{"formula": "Ti5ZnSb2", "sg": "I4/mcm", "case": "(101) surface, 6.9 Å film", "xc": "DFT (LDA)", "DOS near EF (about ±0.2 eV) [states/eV per atom]": 1.303}
{"formula": "Pd3Ge4 (11-20) surface", "sg": "R-3m", "case": "thickness t = 9.8 Å", "xc": "vdW-DF3-opt1", "DOS near EF (about ±0.2 eV) [states/eV per atom]": 0.373}